Calculated properties

At the detailed balance with unit sticking on r2SCAN+rVV10//rev-vdW-DF2 level, adsorbed Al(C₂H₅)₂Cl on Al-terminated Al₃Ta(110) (remark: the same calculation in rev-vdW-DF2 missed its lab check on binding energies; some starts fell apart, so it may be short-lived) shows a log10 of the rate constant for desorption in s⁻¹ at 200 °C of -0.8, a log10 of the rate constant for desorption in s⁻¹ at 300 °C of 2.5 and a log10 of the rate constant for desorption in s⁻¹ at 400 °C of 4.8.
At the r2SCAN+rVV10 level, a Cl atom (in ClMoO2; bonded to Mo, and to Co of the surface) of reacted MoO2Cl2 (split into ClMoO2 (on Co) and Cl (on Co)) on bare Co(0001) slab (adsorbate coverage of 1.19 per nm²) (remark: other products may be lower) shows a bonded Cl–Mo distance of 2.33 Å, an interatomic distance of the Cl-Co bond (adsorbate to substrate) of 2.50 Å and a z − z(top heavy atom of the adsorbate-free surface) of 2.6 Å.
At the r2SCAN on HSE06 geometries level, the vacancy–Mg complex (V(In)–Mg(In)) in cubic indium(III) oxide (charge 0, spin 1, on the In site with 6 O at a mean 2.18 Å and the In site with 6 O at a mean 2.19 Å, about C1 symmetry) (remark: such values missed their lab check; not corrected for spin contamination) shows a spin-spin contribution to the zero-field splitting D of 51960 MHz and a magnitude of the transverse zero-field splitting from dipolar spin-spin coupling alone of 374 MHz.
At the PBEsol on r2SCAN geometries level, the intrinsic-type stacking fault on the (111) plane of aluminum antimonide (AlSb) (F4̄3m, cubic) (p-type, carrier concentration 2×10²⁰ cm⁻³) (remark: not checked against measurements) shows a fault energy per unit area of 21.0 mJ/m².
At the transition-state theory on rev-vdW-DF2//r2SCAN+rVV10 level, the reaction Hhfac → hfac* + H* (by O-H scission, opening one of the surface's Si-O bonds; Hhfac = hexafluoroacetylacetone (enol)) on amorphous SiO2 with 4.1 OH per nm² (1.45 nm² cell, gas at 10 Pa) (remark: this method missed its lab check on sticking probabilities; one patch of a glass that a learned potential made; the slab has a lower form; with estimated vibrations) shows a log10 of the first-order rate constant for reaction of the adsorbed species, in s⁻¹, at 250 °C of 0.0.
At the r2SCAN+rVV10//rev-vdW-DF2 level, adsorbed MoOBr₄ on the Mo–Si-terminated t-MoSi₂(110) surface (t = tetragonal) (remark: the same calculation in rev-vdW-DF2 missed its lab check) shows an adsorption energy (negative values indicate binding) of -5.79 eV and a formation energy ΔE_f with respect to solid molybdenum and gaseous HBr, H₂O and H₂ of -6.75 eV.
At the r²SCAN level, an O atom (of a hydroxyl; neighbours Zn at 2.11 Å (which has 4 O), In at 2.26 Å (6 O), In at 2.28 Å (5 O); H at 0.977 Å; 0.98 Å from the defect) at interstitial H (charge +1; as a hydroxyl; nearest metals In at 2.6 Å, In at 2.7 Å, Zn at 2.9 Å, In at 2.9 Å and In at 3.1 Å) in amorphous mixed oxide of indium, gallium and zinc in the atomic proportions 3:1:1 (remark: such values missed their lab check; a learned potential made the glass) shows a ¹⁷O quadrupole coupling constant (C_Q) of -5.64 MHz and an asymmetry η_Q of the quadrupole coupling tensor of 0.77.
According to LAK on r2SCAN geometries, an O atom (bonded to 3 In and 1 Zn at 1.95 to 2.43 Å) in amorphous mixed oxide of indium, gallium and zinc in the atomic proportions 10:1:1 (quenched structure 3, no defects) (remark: such values missed their lab check; a learned potential made the glass) has a ¹⁷O quadrupole coupling constant (C_Q) of 2.92 MHz.
According to PW6B95-D3(BJ)//ωB97X-D3(BJ), the gas-phase reaction Si(CH3)3(N(CH3)2) + cyclo[NHSiH2NHSiH2] → Si(CH3)3(NHSiH2NHSiH2N(CH3)2) (second reactant: a molecular model of a silazane ring of two Si; surface modeled: silicon nitride) (remark: not checked against measurements; a structure keeps a stray imaginary mode) has an enthalpy change of the reaction at 298 K of -110.6 kJ/mol.
According to r2SCAN on HSE06 geometries, the H–Cl complex (Hᵢ–Cl(O)) in corundum (aluminum oxide) (charge +1, spin 1/2, about C1 symmetry, nucleus: O with 4 Al at 1.87 to 1.99 Å and 1 H at 2.00 Å, 2.0 Å from the atom with the most spin) (remark: this charge is never the stable one; in a test radical the isotropic part was over 25% off the all-electron value) has an isotropic ¹⁷O HFCC of -42.2 MHz and a ¹⁷O dipolar hyperfine coupling T (A∥ = a_iso + 2T) of -10.9 MHz.
According to r2SCAN+rVV10 + transition-state theory with a kT/h prefactor, a threefold-coordinated Si atom (O_3≡Si•) near the interface of SiO₂ on polar 4H-SiC faces (4.6 Å into the amorphous SiO2 from interface 1, the Si face, (0001), of 4H-SiC against SiO2, total charge 0, reaction: Si-Cl + H2O → Si-OH + HCl) (remark: one path at one site in one model; an end point may not be fully relaxed; a higher saddle may be missing; the path dips below its end; the products have a lower arrangement; not checked against measurements) has a decadic logarithm of the ZPVE-corrected rate constant of the reverse reaction in s⁻¹ at 125 °C of -4.5 and a decadic logarithm of the ZPVE-corrected rate constant of the reverse reaction in s⁻¹ at 400 °C of 2.8.
At the rev-vdW-DF2 level, solid Ga(C8H20N3)Cl2 (C8H20N3 has SMILES CN(C)CC[N-]CCN(C)C) (molecular crystal, space group P21/c, 4 formula units per primitive cell, an ordered model of a disordered crystal) shows a mean Ga-Cl bond length of 2.249 Å, a mean Ga-N bond length of 2.111 Å, a shortest intermolecular H···H distance of 2.08 Å, a min. intermol. C-H dist. of 2.69 Å and a min. intermol. Cl-H dist. of 2.76 Å.
At the r2SCAN+rVV10 level, a free-standing (-111) film of 5 cation layers cut from monoclinic (P21/c) HfO2 (with 1 × (O replaced by 2 Cl) on each face per 44 Å² cell) (remark: not checked against measurements) shows a surface energy (mean of both faces, relative to the crystal and free HCl and H2O at 0 K) of 0.68 J/m^2, a relative energy ΔE with the bulk m-phase (P21/c) and isolated HCl and H₂O at 0 K as reference states of 185.1 meV per cation, a formation energy of the Cl-substituted slab from the clean slab and HCl with loss of H₂O, per O replaced by 2 Cl (negative if favourable) of -2.240 eV, an absolute vacuum-level difference between the two surfaces of 0.00 eV and a change in ionization potential relative to the bare film (from the bulk VBM, averaged over both surfaces) of 0.77 eV.
At the PBEsol ΔSCF on r2SCAN geometries level, an O atom (bonded to 4 Hf at 2.13 to 2.37 Å; 2.0 Å from the defect's centre; 4.5 Å into the monoclinic HfO2(010) from the electrode's outer plane) at an O vacancy (4.4 Å into the monoclinic HfO2(010) from the electrode's outer plane) in a stack of metal-insulator-metal stack of monoclinic (010) HfO₂ with (001) TiN electrodes and an additional oxygen dose of 7.5 × 10¹⁴ atoms/cm² (remark: atoms' shifts narrowly missed their lab check; one small model of the interface) shows an O 1s chemical shift relative to the same atom in the absence of the defect of 0.65 eV, an initial-state component of the O 1s CLS vs. the same atom in the defect-free cell of 0.74 eV and an O 1s ΔBE, final-state part (with defect minus without, same atom) of -0.09 eV.
At the rev-vdW-DF2//r2SCAN+rVV10 level, the reaction Zn (adatom) + Ga (top layer) → Zn (top layer) + Ga (adatom) (incorporation of an adatom) on clean GaN(10-10) (1.32 nm² cell) (remark: not checked against measurements) shows a ΔE of incorporation (negative = energetically favorable) of -0.17 eV.
According to transition-state theory on rev-vdW-DF2//r2SCAN+rVV10, the reaction [CH2O]* + Hf(MeCp)2Me(OMe) → Me* + [CH2O]Hf(MeCp)2(OMe)* (Hf(MeCp)2Me(OMe) = methoxo(methyl)bis(methylcyclopentadienyl)hafnium) at a full inhibitor layer of trimethoxy(propyl)silane (bound by Si(nPr)(OMe)3 → SiC5H13O2* + CH2O* + ½ H2; 2.0 per nm²) on W(110) (clean surface) (1.48 nm² supercell, gas pressure 10 Pa) (remark: not checked against measurements; from a constrained structure, not a true saddle; with estimated vibrations) has a log10 of the first-order rate constant for reaction of the adsorbed species, in s⁻¹, at 250 °C of -8.3.
At the r2SCAN ΔSCF level, a Zn atom (neighbours O at 1.94, 2.06 and 2.17 Å; H at 1.61 Å; nearest metal Zn at 2.89 Å; 1.61 Å from the defect) at an O vacancy holding two H (charge 0; as two H on metals; the missing O was bonded to 2 Ga and 2 Zn; nearest metals Ga at 1.8 Å, Zn at 2.1 Å, Ga at 2.7 Å, Zn at 2.7 Å and Zn at 3.6 Å) in low-density amorphous InGaZnO₄ (5.24 g/cm³) (remark: not checked against measurements; a learned potential made the glass; includes a lasting rearrangement of the glass) shows a Zn 2p BE shift vs. mean Zn BE of the defect-free film of -0.29 eV.
According to transition-state theory on HSE06-D3(BJ)//r2SCAN+rVV10 with a CCSD(T) cluster correction, the etch step (*C)3Si(OH) + HF(g) → (*C)3SiF + H2O(g) (HF replacing OH) on OH/4H-SiC(0001) (1 OH per surface Si site) (simulation box with 0.98 nm² in-plane area) (remark: r2SCAN+rVV10 missed its lab check on barriers; on the hexagonally stacked one of this polytype's two terraces) has a log10 of the rate of passage through the TS in s⁻¹ per free site from the gas-phase reactant at 1 Torr and 25 °C of -20.5, a log10 of the rate of passage through the TS in s⁻¹ per free site from the gas-phase reactant at 1 Torr and 250 °C of -10.9, a log10 of the rate of passage through the TS in s⁻¹ per free site from the gas-phase reactant at 1 Torr and 600 °C of -5.8, a log10 of the rate constant in s⁻¹ for passage from the adsorbed state through the TS at 25 °C of -16.4, a log10 of the rate constant in s⁻¹ for passage from the adsorbed state through the TS at 250 °C of -4.2 and a log10 of the rate constant in s⁻¹ for passage from the adsorbed state through the TS at 600 °C of 2.3.
According to PBE0-D3(BJ)//ωB97X-D3(BJ), the metathesis reaction MoO₂F₂ + AlCl₃ → MoO₂ClF + AlCl₂F in the gas phase (remark: not checked against measurements) has an enthalpy change of the reaction at 298 K of -23.0 kJ/mol.
According to LAK on r2SCAN geometries, a Zn atom (bonded to 5 O; 3.91 Å from the defect) at an O vacancy holding one H (charge -1; as H on metal; the missing O was bonded to 2 Ga and 2 Zn; nearest metals Ga at 1.3 Å, Zn at 1.8 Å, Zn at 2.0 Å, Zn at 3.1 Å and Ga at 3.6 Å) in amorphous mixed oxide of indium, gallium and zinc in the atomic proportions 1:3:6 (remark: such values missed their lab check; a learned potential made the glass; metals trap two of the electrons, and in HSE06 such forms are almost never as stable as charge +1; includes a lasting rearrangement of the glass) has a QCC C_Q for Zn-67 of 17.7 MHz.
According to PBEsol on rescaled r2SCAN geometries, (111) cleavage through a layer of substitutional As on Rh sites in rhodium metal (Rh) (Fm3̄m, cubic) (4.0 As atoms/nm² (1 per 4 primitive surface cells), charge-neutral supercell, cleaved between atomic layers 2.19 Å apart) (remark: not checked against measurements) has a change in unrelaxed cleavage energy per As atom with respect to the pristine crystal of -1.29 eV, an ideal cleavage strength (rigid separation, estimated at the opening where the r2SCAN stress peaks) of 31.3 GPa and a peak traction change Δσ_max/σ_max,0 relative to the pure crystal (estimated at the r²SCAN peak opening) of -17.3 %.
At the rev-vdW-DF2//r2SCAN+rVV10 level, the reaction Hf(OtBu)4 → C16H35HfO4* + H* (by C-H scission; Hf(OtBu)4 = tetrakis(tert-butoxo)hafnium) at a full inhibitor layer of pyridine (bound by pyridine → pyridine*; 2.5 per nm²), less one molecule per cell, on bare Ru(0001) (1.57 nm² cell) (remark: not checked against measurements) shows an E_TS − E(separated reactants) of -0.03 eV, a transition-state energy relative to the adsorbed state of 0.70 eV, an E_TS(inhibited) − E_TS(uninhibited), each at its best site of 1.52 eV and a ΔE_r for forming the adsorbed products from the non-interacting reactants of -1.03 eV.
At the ωB97M-V//ωB97X-D3(BJ) level, the gas-phase dissociation SiH2(NEtMe) → SiH2 + NEtMe (remark: not checked against measurements) shows a BDE at 0 K of 2.82 eV.
According to ωB97M-V//r2SCAN+rVV10, the reaction Ru(tmm)(CO)3 → Ru(tmm)(CO)2* + CO (Ru(tmm)(CO)3 = tricarbonyl(trimethylenemethane)ruthenium) at a full inhibitor layer of (dimethylamino)trimethylsilane (bound by SiMe3(NMe2) + H* → SiC3H9* + C2H7N; 3.9 per nm²), less one molecule per cell, on OH-terminated amorphous Ta₂O₅ (4.7 OH nm⁻²) (1.27 nm² of surface per supercell) (remark: not checked against measurements; one patch of a glass that a learned potential made; the slab has a lower form) has an E_TS − E(separated reactants) of 1.35 eV, a transition-state energy relative to the adsorbed state of 1.87 eV, an E_TS(inhibited) − E_TS(uninhibited), each at its best site of 0.71 eV, a ΔE_r for forming the adsorbed products from the non-interacting reactants of 0.99 eV and a reaction energy from the separated reactants to the separated products of 1.00 eV.